Simulation summary

Calculations on Zn6Cu3La2 [#189] with r²SCAN yield a permittivity at 633 nm (ε1) of -14 and a permittivity at 633 nm (ε2) of 18.
With HSE06, we obtain for PaRb2I2Cl4 [#139] a calculated band gap of 3.4 eV.
Calculations on Ba7I2Br12 [#174] with r²SCAN+rVV10 yield a mean Bader charge (Ba) of 1.57 e, a mean Bader charge (I) of -0.79 e and a mean Bader charge (Br) of -0.78 e.
With HSE06, we obtain for CaLa2Mn3O9 [P-3c1] a sizes of the largest moments within atomic spheres (Mn) of 3.33 μB.
Calculations on C6H5O3N [P21] with r²SCAN+rVV10 yield a distance to the next valence band of 0.01 eV.
With r²SCAN, we obtain for Al3ZnRh4 [#139] a nearest neighbours (Rh–Al) of 2.56 Å and a nearest neighbours (Rh–Zn) of 2.59 Å.
Calculations on Zn5Au7Y [#44] with r²SCAN yield an absorption of a small sphere in water (400 to 700 nm) of 19 μm²/μm³ and an absorption of a small sphere in water (700 to 1350 nm) of 2.8 μm²/μm³.
With r²SCAN, we obtain for Ga2Ni9Mn [#123] a log moment slope with log volume of 0.93 and a hydrostatic bulk modulus of 194 GPa.